Simulation summary

HSE06 (relaxed in HSE06) gives interstitial H in amorphous In-Sn-Zn oxide (In:Sn:Zn = 1:1:1) (150-atom sample no. 2) (remark: a learned potential made the glass; not checked against measurements; the RPA puts such levels lower in energy) an energy below the CB edge at which the formation energies of the most stable +1 site and the most stable -1 site cross (hydride only for charge -1) of -1.20 eV and a (+1/-1) charge transition level below the conduction band minimum, between the most stable site of each charge state of -0.67 eV. optB88-vdW//rev-vdW-DF2 predicts that the reaction Sc(Me-amd)3(g) + SiH4(g) → ScSi(s) + 3 C2H2(g) + 6 HCN(g) + 19/2 H2(g) (Me-amd: N,N'-dimethylacetamidinate) (remark: this method missed its lab check, putting depositions too far uphill) has an E$_{elec}$(products) − E$_{elec}$(reactants) of 20.57 eV, a ΔG$_{rxn}$ (200 °C, each gas at 1 bar) of 7.24 eV, a ΔG$_{rxn}$ (300 °C, each gas at 1 bar) of 4.95 eV and a ΔG$_{rxn}$ (400 °C, each gas at 1 bar) of 2.65 eV. G0W0@ωB97X-D3(BJ)//ωB97X-D3(BJ) predicts that gaseous Hdmamp (name: 1-dimethylamino-2-methyl-2-propanol) (remark: not checked against measurements) has a binding energy of occupied level 15, counted from the highest, with levels of like energy grouped of 22.6 eV, a binding energy of occupied level 16, counted from the highest, with levels of like energy grouped of 23.1 eV, a binding energy of occupied level 17, counted from the highest, with levels of like energy grouped of 24.9 eV, a binding energy of occupied level 18, counted from the highest, with levels of like energy grouped of 28.6 eV and a binding energy of occupied level 19, counted from the highest, with levels of like energy grouped of 31.3 eV. r2SCAN ΔSCF gives the Sn–Sn complex (SnHf–SnHf) in monoclinic HfO$_{2}$ (charge -2, atom: Sn with 7 O at 2.16 to 2.63 Å, part of the defect) (remark: such values missed their lab check, which had only other elements) a Sn 3d BE shift referenced to the tin-on-hafnium defect with charge 0 of -2.31 eV, an initial-state term of ΔE$_{B}$(Sn 3d) (reference: Sn on the Hf site, defect charge 0) of -2.14 eV and a final-state screening term in ΔE$_{B}$(Sn 3d) relative to Sn_Hf(q = 0) of -0.17 eV. r2SCAN+rVV10//rev-vdW-DF2 predicts that the reaction Ru(dmbd)(CO)3* → Ru(CH3C(CH2)C(CH2)CH2)(CO)3* + H* on Ru(10-15) precovered with 5.9 NH per nm² (1.69 nm² cell, dmbd: 2,3-dimethylbutadiene) (remark: the same calculation in rev-vdW-DF2 missed its lab check on clean surfaces' barriers; the layer rearranges into a higher form than its reference, and a lower one may exist; an adsorbed state may be short-lived; the barrier may be far too high, as the path may not begin at the reactant's lowest pose; the search may have missed a lower arrangement of the layer; further bonds break past the saddle) has an activation energy from the adsorbed reactant of 0.31 eV. HSE06 on r2SCAN geometries gives an O atom (bonded to 1 Ga and 2 Zn; 3.57 Å from the defect) at an O vacancy holding two H (charge +2; as one H on metal and a hydroxyl; the missing O was bonded to 2 Ga and 1 Zn; nearest metals Ga at 1.8 Å, Ga at 1.9 Å, Zn at 2.6 Å, Zn at 3.2 Å and Ga at 3.4 Å) in amorphous In-Ga-Zn oxide (In:Ga:Zn = 1:3:6) (remark: such values missed their lab check; a learned potential made the glass) a ¹⁷O quadrupole coupling constant (C_Q) of 4.65 MHz. optB88-vdW//rev-vdW-DF2 predicts that the MoI$_{4}$ adsorbate on the Si termination of Mo$_{3}$Si(110) with an existing N(CH$_{3}$)$_{2}$ adlayer (3.7 N(CH$_{3}$)$_{2}$ nm⁻²) (1.35 nm² surface supercell) (remark: the same calculation in rev-vdW-DF2 missed its lab check on clean surfaces; the layer rearranges into a higher form than its reference, and a lower one may exist; the search may have missed a lower arrangement of the layer) has a surface binding energy of the adsorbate, E$_{b}$ (negative if bound) of -1.59 eV. r2SCAN meta-GGA predicts that an In atom (bonded to 5 O; 3.51 Å from the defect) at an O vacancy holding two H (charge +2; as one H on metal and a hydroxyl; the missing O was bonded to 2 In and 2 Ga; nearest metals Ga at 1.8 Å, In at 2.4 Å, Ga at 2.4 Å, In at 2.4 Å and Ga at 3.4 Å) in indium gallium oxide (amorphous, 3 In per 1 Ga) (remark: not checked against measurements; a learned potential made the glass; without the cell's charged background, about 0.2 eV higher per unit of positive charge; with the core hole its sign may differ) has an initial-state In 1s core-level shift (CLS) from the mean In binding energy in the defect-free film of 0.48 eV and a ΔE$_{B}$(In 1s, initial state) with respect to the same site in the defect-free cell of 0.09 eV. a mean-field microkinetic model on RPBE//rev-vdW-DF2 (worse than guessing on published processes) predicts that MoI$_{4}$/NH$_{3}$/H$_{2}$ thermal ALD of Mo$_{2}$N on Mo/N-terminated β-Mo$_{2}$N(001) (doses: 10 Pa for 2 s then 100 Pa for 10 s then 100 Pa for 10 s, with 5 s purges) (remark: this model missed its lab check; the model lacks some of a nitride's states, so a lack of growth may be false; growth from the precursor alone may be false; saturation is unsure, as dense layers rebuild the surface; no growth of Mo2N; that may be false, as this functional puts deposition too far uphill) has a net GPC (Mo, 100 °C) of 0.00 atoms/nm², a net GPC (N, 100 °C) of 0.00 atoms/nm², a net GPC (Mo, 200 °C) of 0.00 atoms/nm² and a net GPC (N, 200 °C) of 0.00 atoms/nm². r2SCAN meta-GGA predicts that an O atom (bonded to 2 In, 1 Ga and 1 Zn; 3.36 Å from the defect) at an O vacancy (charge 0; the missing O was bonded to 1 In and 2 Ga; nearest metals Ga at 1.6 Å, In at 1.7 Å, Ga at 2.2 Å, Zn at 2.9 Å and In at 3.1 Å) in a-InGaZnO (In:Ga:Zn = 2:3:1) (remark: not checked against measurements; a learned potential made the glass; with the core hole its sign may differ) has an initial-state O 1s core-level shift (CLS) from the mean O binding energy in the defect-free film of 0.39 eV and a ΔE$_{B}$(O 1s, initial state) with respect to the same site in the defect-free cell of -0.04 eV. HSE06 on r2SCAN geometries gives As on Se's site at the Zn core of the 30° Shockley partial in ZnSe (#216) (Burgers vector 1/6⟨112⟩, line along ⟨110⟩, glide plane (111), core structure: glide set, unreconstructed, one defect per 16.0 Å of line) (remark: the same calculation in r2SCAN missed its lab check in Si; includes the potential of a charged line, which depends on the cell) a defect–dislocation binding energy for q = -1, positive for attraction of 0.72 eV. rev-vdW-DF2 predicts that a single Fe adatom on α-cristobalite SiO2(101) with 2.4 OSiMe3 and 2.4 OH per nm² (unreacted with the surface) (remark: the same calculation in r2SCAN+rVV10 missed its lab check; may include a change of the surface itself; an atom lies within the surface) has a −E$_{ads}$, relative to the free atom (positive for stable adsorption) of 0.57 eV. r2SCAN on r2SCAN+rVV10 geometries predicts that the reaction Al-N + H2S → Al-SH + H-N of one molecule with one Al-N bond in AlN (amorphous) (average of 3 typical bonds) (remark: the same calculation in r2SCAN+rVV10 missed its lab check on reaction energies; a learned potential made the glass; the search is unsure in glasses with a metal; many such bonds gave no path; at some sites the attacked bond doesn't fully break) has a ΔE$_{rxn}$ (vs. free molecule + empty glass, negative = favourable) of 4.26 eV. PBEsol on r2SCAN geometries predicts that Pt_Zr in a-Zr$_{41}$Si$_{11}$N$_{48}$ (site-averaged) (remark: not checked against measurements; a learned potential made the glass; some hops don't start from their lowest state; sites were chosen for an easy hop of the host's atom) has a jump barrier into an adjacent zirconium vacancy of 0.70 eV. r2SCAN meta-GGA predicts that an ordered alloy with O on 1 of 8 N sites in TiN (Fm-3m) (neutral Ti8N7O cell of symmetry Fm-3m, in tension along [100], other stresses relaxed) has a volume change at 12.5% tensile strain of 8.1 %, a volume change at 15% tensile strain of 9.6 % and a volume change at 17.5% tensile strain of 11.1 %. r2SCAN+rVV10 predicts that a surface P atom (bonded to 3 In, and to Si of the adsorbate; 0.4 Å below the adsorbate-free surface's top heavy atom) beside reacted SiH2Cl2 (split into ClH2Si (on P) and Cl (on In)) on bare InP(110) (coverage 0.68 per nm²) (remark: other products may be lower) has a shortest P-In bond distance of 2.56 Å, a largest bond length d(P–In) of 2.66 Å and a length of the P-Si bond to the adsorbed species of 2.22 Å. r2SCAN meta-GGA gives an O atom (bonded to 2 In and 1 Zn; 2.57 Å from the defect) at an O vacancy holding one H (charge +1; as H on metal; the missing O was bonded to 3 In; nearest metals In at 2.1 Å, In at 2.2 Å, In at 2.2 Å, In at 3.0 Å and In at 3.5 Å) in amorphous In-Ga-Zn oxide (In:Ga:Zn = 4:1:1) (remark: not checked against measurements; a learned potential made the glass; without the cell's charged background, about 0.2 eV higher per unit of positive charge; with the core hole its sign may differ) an initial-state O 1s core-level shift (CLS) from the mean O binding energy in the defect-free film of 0.35 eV and a ΔE$_{B}$(O 1s, initial state) with respect to the same site in the defect-free cell of 0.36 eV. rev-vdW-DF2 gives RuCl2(CO)3 adsorbed on Ru/Si-terminated CsCl-type RuSi(110) precovered with 6.2 CH3 per nm² (0.97 nm² surface supercell) (remark: the surface itself rearranges; the layer rearranges into a higher form than its reference, and a lower one may exist; an adsorbed state may be short-lived) a Bader net charge Q$_{ads}$ of -1.18 e, a work function shift upon adsorption of 0.42 eV and a wavenumber of the stiffest harmonic adsorbate mode of 2040 cm-1. r2SCAN meta-GGA gives an O atom (bonded to 1 Ga and 2 Zn; 3.96 Å from the defect) at an O vacancy holding one H (charge +1; as H on metal; the missing O was bonded to 3 Ga; nearest metals Ga at 1.7 Å, Ga at 2.7 Å, Ga at 2.8 Å, Ga at 3.1 Å and Ga at 3.4 Å) in gallium zinc oxide (amorphous, 5 Ga per 1 Zn) (remark: not checked against measurements; a learned potential made the glass; without the cell's charged background, about 0.2 eV higher per unit of positive charge; with the core hole its sign may differ) an initial-state O 1s core-level shift (CLS) from the mean O binding energy in the defect-free film of -0.34 eV and a ΔE$_{B}$(O 1s, initial state) with respect to the same site in the defect-free cell of -0.06 eV. optB86b-vdW on r2SCAN geometries predicts that N-site Pd (Pd$_{N}$) in V$_{2}$N (#162) (most favorable crystallographically distinct site, rich conditions limited only by the pure elements or spontaneous vacancies, no other intermetallics or compounds included) (remark: not checked against measurements) has a solution energy of Pd under V-rich conditions, relative to bulk Pd of 3.68 eV and a solution energy of Pd under N-rich conditions, relative to bulk Pd of 6.97 eV. r2SCAN+rVV10//rev-vdW-DF2 gives the reaction Rh(MeCp)(chd)* + H* → Rh(chd)* + MeCpH* on Rh(211) (MeCpH: 1-methylcyclopentadiene, chd: 1,3-cyclohexadiene) (remark: the same calculation in rev-vdW-DF2 missed its lab check; an adsorbate's ring lies on the surface, and has nearly left its metal; the saddle is only one stage's, and another may be higher; a lower path, on which other bonds change too, may exist; DFT didn't follow the whole path; the slab's lower magnetic state isn't used) an E$_{act}$ vs. separately adsorbed reactants of 1.13 eV. r2SCAN meta-GGA gives an In atom (with a share of the trapped electrons; neighbours O at 2.11, 2.12 and 2.13 Å; nearest metal Ga at 2.62 Å; 5.15 Å from the defect) at an O vacancy holding one H (charge -1; as H on metal; the missing O was bonded to 3 Ga; nearest metals Ga at 1.8 Å, Ga at 1.8 Å, Ga at 2.6 Å, Ga at 3.4 Å and Ga at 3.5 Å) in amorphous In-Ga oxide (In:Ga = 1:5) (remark: such values missed their lab check, which had only other elements; a learned potential made the glass; metals trap two of the electrons, and in HSE06 such forms are almost never as stable as charge +1; includes a lasting rearrangement of the glass) a ¹¹⁵In quadrupolar coupling constant C_Q of -281 MHz and a η (EFG) of 0.40. RPBE on r2SCAN geometries predicts that Pt diffusing by the vacancy mechanism in OsAl (#221) (Os-site substitutional–vacancy pair, vacancy also on the Os site) (remark: not checked against measurements) has an impurity–vacancy binding energy (positive if attractive) of 0.19 eV. DFT-LDA gives polar orthorhombic (Pca21) Hf0.5Zr0.5O2 with Pr on 6.25% of the cation sites and compensating vacancies on 1.56% of the O sites (stress-free, one quasi-random Hf15Zr15Pr2O63 cell, single domain, axis 1 the long one and 3 along the polarization as counted from fluorite) (remark: not checked against measurements) a piezoelectric charge coefficient (d33) of -3.7 pm/V, a piezoelectric charge coefficient (d31) of -0.5 pm/V, a piezoelectric charge coefficient (d32) of -2.8 pm/V, a piezoelectric charge coefficient (d15) of -1.9 pm/V, a piezoelectric charge coefficient (d24) of 8.4 pm/V and a film piezoelectric modulus d33,f under substrate clamping, along c of -4.87 pm/V. r2SCAN-D4/SMD//B3LYP-D4 with no outer waters gives the aqueous conversion of [Pb(CH2N5)2(H2O)3] (roughly square pyramidal, singlet, ligand bound by 2 ring N) to [Pb(CH2N5)2(H2O)2] (seesaw, singlet, ligand bound by 2 ring N) (balanced by liquid water; ligand, in any protonation state: 5-aminotetrazolate) (remark: not checked against measurements) a standard-state Gibbs free energy change (25 °C) of -8.5 kJ/mol. r2SCAN ΔSCF on r2SCAN+rVV10 geometries predicts that an N atom (in C6H18N3Si; bonded to 2 C and Si; one of 3 alike) of the adsorbed product of the step N-H* + SiH(NMe2)3 → N-Si(NMe2)3* + H2 on β-Si$_{3}$N$_{4}$(0001) surface with 6.0 NH$_{2}$ and 6.0 NH groups per nm² (at a coverage of 0.67/nm²) (remark: its lab check passed, but had no case like this; the product may have lower forms) has a N 1s BE (vs. E$_{vac}$ of the adsorbate-free surface, one-point calibration to experiment) of 402.55 eV, a N 1s BE shift from the substrate signal of 2.13 eV, a ΔBE_initial(N 1s) vs. substrate peak of 1.32 eV and a screening component of the substrate-referenced nitrogen 1s binding-energy shift of 0.81 eV. LAK on r2SCAN geometries predicts that a Ga atom (bonded to 4 O; 3.07 Å from the defect) at an O vacancy with one H 2.3 Å away (charge +1; as H on metal; the missing O was bonded to 1 In, 1 Ga and 2 Zn; the metals nearest to the vacant site are Ga at 2.0 Å, Zn at 2.2 Å, Zn at 2.4 Å, In at 3.0 Å and Ga at 3.1 Å) in a-InGaZnO$_{4}$ (remark: such values missed their lab check; a learned potential made the glass) has a ⁷¹Ga quadrupole coupling C_Q (eQV_zz/h) of -14.4 MHz. rev-vdW-DF2 predicts that SiFN(CH$_{3}$)$_{2}$ adsorbed on the Si/Ti-terminated Ti$_{5}$Si$_{3}$(0001) surface (remark: the program warned about an electronic state) has a Bader net charge Q$_{ads}$ of -0.87 e, an adsorbate-induced work function change, one adsorbate per 1.44 nm² of -0.27 eV and a wavenumber of the stiffest harmonic adsorbate mode of 3041 cm-1. DFT (PBEsol) gives randomly placed La vacancies in Al2La (Fd-3m) (5.9 per 100 lattice sites, or 18% of the La sites) a r.m.s. atomic displacement √⟨u²⟩ relative to the lattice sites of 0.10 Å and a maximum principal strain relative to the perfect crystal at equal volume, in any cell, ±2 percentage points of 0.5 %. ωB97M-V//ωB97X-D3(BJ) gives the gas-phase reaction of Ru(dmbd)(CO)$_{2}$ with HF yielding RuH(dmbd)F(CO)$_{2}$ via oxidative addition (dmbd: 2,3-dimethylbutadiene) (remark: this method missed its lab check on transition metals' reaction enthalpies) a ΔH$_{r}$(T = 298 K) of -40.4 kJ/mol, a Δ$_{r}$G(100 °C, 1 bar) of 13.9 kJ/mol, a Δ$_{r}$G(200 °C, 1 bar) of 28.2 kJ/mol, a Δ$_{r}$G(300 °C, 1 bar) of 42.3 kJ/mol and a Δ$_{r}$G(400 °C, 1 bar) of 56.3 kJ/mol. transition-state theory on r2SCAN+rVV10 with PBEsol's prefactor gives a single Cu adatom at an A step (with a square microfacet) of Hf(0001) (remark: this method missed its lab check on barriers; the slab's magnetism may be an artefact; the prefactor is assumed, and may be tenfold off) a push-out rate per path for descending the step at 25 °C of 0.0013 s⁻¹, a push-out rate per path for descending the step at 100 °C of 1.4 s⁻¹, a push-out rate per path for descending the step at 250 °C of 4300 s⁻¹ and a push-out rate per path for descending the step at 400 °C of 370000 s⁻¹. r2SCAN meta-GGA gives Be on Ga's site next to O on N's site in wurtzite GaN (P63mc) (charge 0, atom: Ga with 3 N at 1.92 to 1.94 Å and 1 O at 1.95 Å, 2.0 Å from the defect) a ground-state partial charge on gallium from Bader analysis of 1.66 e and a Bader charge difference Δq of Ga (defective minus pristine crystal) of 0.05 e.